Simulation summary

Compound & Case & Method & Computed VBM–CBM gap [eV] & observed \\
\hline
chalcopyrite AgAlTe2 & under 1.5 GPa & DD-r2SCANH & 2.4 & AgAlTe2 (I-42d) at ambient pressure: band gap 2.27 eV \\